Calculations on gaseous SiH2(NHMe2) (name: (dimethylamine)dihydridosilicon) with ωB97M-V//ωB97X-D3(BJ) (remark: not checked against measurements; the ion is at best metastable) yield an anion vertical detachment energy (the anion is in loosely held pieces) of 1.27 eV.
With RPBE on r2SCAN geometries, we obtain for the coherent twin boundary on (112) in Ta (Im-3m) (after sliding sideways from the ideal structure, under 2% tensile biaxial strain in the plane) (remark: not checked against measurements) a fault energy of 234 mJ/m².
Calculations on an O atom (neighbours In at 2.10 Å (which has 5 O), In at 2.19 Å (6 O), In at 2.27 Å (6 O), In at 2.33 Å (6 O)) in amorphous InGaZnO_x (In/Ga/Zn molar ratio 4/1/1) (defect-free, quenched sample 2, 1 eV broadening, energy scale calibrated to ZnO's measured peak) with r2SCAN with half a core hole (remark: such values missed their lab check; a learned potential made the glass) yield an onset of the O K-edge absorption (where the cross-section reaches 0.25 Mb) of 531.26 eV, a centroid of the O K-edge absorption (over 528 to 548 eV) of 538.24 eV, a peak energy of the O K-edge absorption (1st of 2 peaks) of 533.3 eV and a peak energy of the O K-edge absorption (2nd of 2 peaks) of 540.1 eV.
With r2SCAN, we obtain for an O atom (bonded to 4 In; 2.63 Å from the defect) at an O vacancy holding one H (charge +1; as H on metal; the missing O was bonded to 3 In and 1 Zn; nearest metals In at 1.9 Å, In at 2.2 Å, In at 2.3 Å, Ga at 3.5 Å and Zn at 3.5 Å) in amorphous InGaZnO_x (In/Ga/Zn molar ratio 2/1/1) (remark: such values missed their lab check; a learned potential made the glass; includes a lasting rearrangement of the glass) a quadrupole coupling C_Q of ¹⁷O of 3.95 MHz and a field-gradient asymmetry η of 0.70.
With rev-vdW-DF2//r2SCAN+rVV10, we obtain for the reaction H* + H* → H2(g) (recombinative desorption) at two top atoms that surface each other across a trough (Ge-H and Ge-H) on Si(110) surface covered with adsorbed hydrogen (1.25 nm² cell) (remark: not checked against measurements) a reaction energy (to the separated products) of 1.59 eV, a reaction energy (to the adsorbed products, before desorption) of 1.57 eV and a desorption energy of the gaseous product of 0.03 eV.
Calculations on Ge on Hf's site in HfZrO4 (Pc) (polar orthorhombic phase, Hf and Zr in alternate (001) planes, charge -1, spin 1/2, about C1 symmetry, nucleus: O with 1 Ge at 1.93 Å, 1 Hf at 2.07 Å and 1 Zr at 2.19 Å, 1.93 Å from the atom with the most spin) with PBEsol on HSE06 geometries (remark: this charge is never the stable one) yield an isotropic ¹⁷O hyperfine coupling a of -46.3 MHz, an axial ¹⁷O hyperfine coupling b (A∥ = a + 2b) of -11.1 MHz, a quadrupole coupling eQVzz/h of ¹⁷O of -3.61 MHz and a net spin on the atom (in its Voronoi cell) of 0.074 electrons.
With LAK + Boltzmann transport with a constant mean free path, we obtain for BiPtTe (P2_13) (r2SCAN structure) (remark: not checked against measurements; without dispersion, so weakly bound layers or chains may lie too far apart) a transverse orbital magnetoresistance Δρ/ρ (averaged over three axes, with field times mean free path at 100 T nm) of 1.3 %, a transverse orbital magnetoresistance Δρ/ρ (averaged over three axes, with field times mean free path at 1000 T nm) of 45 %, a longitudinal orbital magnetoresistance Δρ/ρ (averaged over three axes, with field times mean free path at 100 T nm) of 0.74 % and a longitudinal orbital magnetoresistance Δρ/ρ (averaged over three axes, with field times mean free path at 1000 T nm) of 28 %.
Calculations on a surface Ge atom (bonded to 3 Ge, and to O of the adsorbate; 0.7 Å below the adsorbate-free surface's top heavy atom) beside intact adsorbed acetic acid on clean (100) surface of germanium with p(2×2) ordering of buckled dimers (coverage 0.78 per nm²) with r2SCAN ΔSCF on r2SCAN+rVV10 geometries (remark: a 3p hole stands in for the 3d one) yield a core-level Ge 3d5/2 binding energy (from the vacuum level of the adsorbate-free surface, calibrated to one measured line) of 34.32 eV, a core-level Ge 3d5/2 binding-energy shift (relative to the substrate's own line) of 0.52 eV, an initial-state part of the Ge 3d5/2 shift (relative to the substrate's own line) of 0.36 eV and a final-state (screening) part of the Ge 3d5/2 shift (relative to the substrate's own line) of 0.16 eV.
Calculations on a single gas-phase pair of neutral Al and Pd atoms (lowest electronic state found, head-on collision, by centre-of-mass energy) with scalar-relativistic r2SCAN (remark: not checked against measurements) yield a distance of closest approach (at 1 eV) of 1.650 Å, a distance of closest approach (at 3 eV) of 1.578 Å, a distance of closest approach (at 10 eV) of 1.427 Å, a distance of closest approach (at 30 eV) of 1.232 Å, a distance of closest approach (at 100 eV) of 0.993 Å and a distance of closest approach (at 300 eV) of 0.756 Å.
Calculations on Si substituting for Sc at the Σ5 (310)[001] symmetric tilt grain boundary in L12 Al3Sc (most stable site, one solute atom per 1.06 nm²) with r2SCAN yield a shortest Si-Al distance from the solute of 2.65 Å, a shortest Si-Sc distance from the solute of 2.68 Å, a Bader charge of the Si solute of -1.96 e and a Voronoi volume of the Si solute of 16.3 Å³.
Calculations on substitutional Ge at a site 1.8 Å below the Cu(100) surface with rev-vdW-DF2 (remark: this method missed its lab check on pure metals) yield a substitution energy (Ge taken from solid Ge, Cu returned to solid Cu) of 0.14 eV and a segregation energy (from the like site 5.4 Å deep, negative if this site is favored) of 0.15 eV.
Calculations on the elementary step CH2C(C)CH2* + * → CH2C(C)CH* + H* on tetragonal MoSi2(112) with Si termination with rev-vdW-DF2 (remark: not checked against measurements; the surface itself rearranges) yield a reaction energy (each species adsorbed separately) of -0.22 eV.
With r2SCAN+rVV10, we obtain for the reaction O-AlMe(OiPr)* + O3 → O-Al(OiPr)(CH2-OOOH)* (oxidant's insertion; following O-H* + AlMe2(OiPr) → O-AlMe(OiPr)* + CH4; the grafted Al is bonded to one O and one OH of the surface) on α-cristobalite SiO2(101) with 4.9 single silanols per nm² (1.63 nm² cell) (remark: not checked against measurements; one determinant describes ozone poorly) an activation barrier (from the adsorbed state) of 0.42 eV, a transition-state energy (relative to the separated reactants) of -0.01 eV, a reverse barrier of 1.83 eV and an overall barrier (largest rise from any state to a later one) of 0.42 eV.
With ωB97M-V/SMD//B3LYP-D4, we obtain for the second transition state in the aqueous cleavage of the Si-As bond of Si(OH)3-AsH2 (a cluster model of arsenic-doped silicon) by water (3 further explicit waters, in pure water, associative path; at this point: Si-As breaks) a Si-As Wiberg bond order (bond to the leaving group) of 0.21, an intrinsic atomic orbital charge on the central Si of 1.88 e and an intrinsic atomic orbital charge on the leaving As of -0.63 e.
With r2SCAN on HSE06 geometries, we obtain for Si_i in β-silicon nitride (P6_3/m) (charge -3, spin 1/2, about C3h symmetry, nucleus: N with 3 Si at 1.74 to 1.76 Å, 3.77 Å from the atom with the most spin, mean of 6 alike) a quadrupole coupling eQVzz/h of ¹⁴N of -2.39 MHz and a net spin on the atom (in its Voronoi cell) of 0.009 electrons.
With RPBE//rev-vdW-DF2, we obtain for BHOC(CF3)(CHC(CF3)(O))(ads) on Rh(211) (remark: the same calculation in rev-vdW-DF2 missed its lab check; some starts fell apart, so it may be short-lived) a formation energy (against BH3(g), H2O(g), CH4(g), HF(g) and H2(g)) of 9.38 eV.
With CCSD(T)//ωB97X-D3(BJ), we obtain for gaseous SiCl2 (name: silicon dichloride) a vertical ionization energy of 10.12 eV, an adiabatic ionization energy of 9.63 eV and an adiabatic electron affinity of 1.16 eV.
Calculations on the reaction Hf(NEtMe)4 → Hf(NEtMe)3* + NEtMe* (Hf(NEtMe)4 = tetrakis(ethylmethylamido)hafnium) on bare Ru(0001) slab (1.01 nm² cell) with optB88-vdW//r2SCAN+rVV10 (remark: r2SCAN+rVV10 missed its lab check on barriers; crowded by its periodic images) yield an activation barrier (from the adsorbed state) of 0.78 eV and a transition-state energy (relative to the separated reactants) of -2.32 eV.
With r2SCAN ΔSCF, we obtain for an O atom (bonded to 3 Hf at 2.06 to 2.25 Å and 1 La at 2.38 Å; bonded to the added La; 4.4 Å into the monoclinic HfO2(010) from the electrode's outer plane) at La on Hf's site (2.8 Å into the monoclinic HfO2(010) from the electrode's outer plane) in a stack of TiN(001)/HfO2(010)/TiN(001) heterostructure with HfO2 in the monoclinic phase (remark: atoms' shifts narrowly missed their lab check; one small model of the interface; the stack has a lower, rebuilt form; the oxide's binding energies are probably too high) a core-level O 1s binding energy (from the Fermi level, calibrated to one measured line) of 531.24 eV.
With r2SCAN on r2SCAN+rVV10 geometries, we obtain for a Cl atom (bonded to Ta, and to Ti of the surface; one of 4 alike) of intact adsorbed TaCl5 on clean TiN(100) (coverage 0.86 per nm²) a Bader charge of Cl (ground state) of -0.64 e, a Bader charge of Cl (with the core hole, counting its charge) of -0.05 e and an adsorbate's gain of Bader electrons with the core hole (which overstates the charge transfer) of 0.71.
Calculations on an ordered monolayer of the carboxylic acid C7H6O2 (R-COOH → RCOO* + H*, R = phenyl, H* on a surface anion) on clean Cu2O(111) surface (4.84 molecules per nm², 3 per cell) with rev-vdW-DF2 (remark: this kind of calculation missed its lab check; a non-stoichiometric surface may be more stable; not every molecule is bonded to the surface; protons moved, so the layer isn't quite the equation's product; includes a rearrangement of the surface) yield a monolayer thickness (from the uncoated surface's top atom to the molecules', not counting H) of 6.2 Å.
Calculations on the gas-phase dissociation GaMe2(NiPr2) → GaMe2 + NiPr2 with PBE0-D3(BJ)//ωB97X-D3(BJ) (remark: not checked against measurements) yield a bond dissociation energy at 0 K of 3.19 eV.
Calculations on hydroxylated m-HfO2(001) (7.6 bridging OH/nm²) after adsorption of 3.8 HF/nm² (1.05 nm² cell) with RPBE//r2SCAN+rVV10 yield a shift of the vacuum level from the unmodified surface (against the potential deep in the slab) of 0.22 eV.
With r2SCAN+rVV10//rev-vdW-DF2, we obtain for surface-bound CHC on the mixed Si/Ti-terminated (0001) plane of Ti5Si3 (1.44 nm² cell) (remark: not checked against measurements; run without spin, with rev-vdW-DF2's change with spin added) a mean formation energy per adsorbate (4.2 per nm², against CH4(g) and H2(g)) of 2.31 eV.